r²SCAN on HSE06 geometries gives the Sc-Cl pair (ScSi–ClC) in 4H-SiC [P6_3mc] (4H polytype, charge -1, spin 1/2, on the hexagonal site of C and the quasi-cubic site of Si, about C1 symmetry, nucleus: Si with 4 C at 1.88 to 1.89 Å and 1 Si at 2.63 Å, 2.63 Å from the atom with the most spin) (remark: rough, as it's sensitive to the k-mesh; the isotropic part lacks core polarization) an isotropic hyperfine interaction with the ²⁹Si nucleus of -39.0 MHz and an anisotropic ²⁹Si hyperfine constant b (A∥ = a + 2b) of -1.41 MHz.
DD-PBE0 on HSE06 geometries predicts that an interstitial Mg atom (Mg_{i}) in diamond cubic Si (charge +1, spin 1/2, about Td symmetry, nucleus: Si with 4 Si at 2.34 to 2.35 Å, 4.84 Å from the atom with the most spin, mean of 4 alike) (remark: probably depends on the cell's size; sensitive to the k-mesh; the isotropic part lacks core polarization) has an isotropic hyperfine interaction with the ²⁹Si nucleus of -59.1 MHz and an anisotropic ²⁹Si hyperfine constant b (A∥ = a + 2b) of -2.12 MHz.